tetragonal CaCdF4 [P4/mmm, No. 123] by PBE => softest optical mode frequency at q = 0 (negative if unstable) 106.3 1/cm, average high-frequency dielectric constant 2.506, direction-averaged n(0) 1.583, birefringence n∥ − n⊥ relative to the optic axis -0.003
trigonal ordered In0.5Al0.5Sb [P3m1, No. 156] by SevenNet-0 (machine-learned potential) => softest optical mode frequency at q = 0 (negative if unstable) 45.00 1/cm
ScMg2TaS6 [Fm-3m] by PET-OMat-S (machine-learned potential) => softest optical mode frequency at q = 0 (negative if unstable) -206.9 1/cm
hexagonal AgAl [P-6m2, No. 187] by r2SCAN => softest optical mode frequency at q = 0 (negative if unstable) 130.5 1/cm
rhombohedral BiSbSe2Te [R3m, No. 160] by LDA => softest optical mode frequency at q = 0 (negative if unstable) 52.34 1/cm
ZrPtSe4 [P2/m] by rVV10 => softest optical mode frequency at q = 0 (negative if unstable) -106.3 1/cm
monoclinic Sc4In3N7 [C2/m, No. 12] by PET-OMat-S (machine-learned potential) => softest optical mode frequency at q = 0 (negative if unstable) 109.6 1/cm
L12 TiPt3 by MEAM (force field) => softest optical mode frequency at q = 0 (negative if unstable) 126.0 1/cm
LuOI [P4/nmm], -2% biaxial strain in the (001) plane by PBE+D3(BJ) => softest optical mode frequency at q = 0 (negative if unstable) 55.48 1/cm, average high-frequency dielectric constant 5.156, direction-averaged n(0) 2.271, birefringence n∥ − n⊥ relative to the optic axis -0.215
monoclinic ordered MgTe0.25Se0.25S0.5 [Cm, No. 8] by SevenNet-l3i5 (machine-learned potential) => softest optical mode frequency at q = 0 (negative if unstable) 51.11 1/cm
AuAlF4 [Cmmm], on the lattice of AgAlF4 by PBEsol => softest optical mode frequency at q = 0 (negative if unstable) -82.16 1/cm
tetragonal ordered BiOBr0.5I0.5 [P4mm, No. 99] by PBE+D3 => softest optical mode frequency at q = 0 (negative if unstable) 53.66 1/cm
Li3As [P6/mmm] by SevenNet-0 (machine-learned potential) => softest optical mode frequency at q = 0 (negative if unstable) 72.31 1/cm
tetragonal Ge2Si [I-4m2, No. 119], ε_biax = +2% in the (001) plane, all other strains zero by PBEsol => softest optical mode frequency at q = 0 (negative if unstable) 81.61 1/cm
marcasite iron disulfide, uniaxial strain ε = +1.6% along [001] by PBE => softest optical mode frequency at q = 0 (negative if unstable) 214.5 1/cm
Co3Ni3Cd2N2 [P-4m2] by PET-OMat-S (machine-learned potential) => softest optical mode frequency at q = 0 (negative if unstable) 97.24 1/cm